Calculated properties

The 48 Zn atoms in a-In-Zn-O (cation ratio In:Zn = 1:2) (melt-quench model no. 3, without defects) was studied in HSE06 on r²SCAN geometries (remark: such values missed their lab check; a learned potential made the glass), where its mean size of the quadrupole coupling C_Q of ⁶⁷Zn (over all) equals 20.6 MHz, its mean size of the quadrupole coupling C_Q of ⁶⁷Zn (over the 39 bonded to 4 O) equals 21.1 MHz and its mean size of the quadrupole coupling C_Q of ⁶⁷Zn (over the 8 bonded to 5 O) equals 19.3 MHz.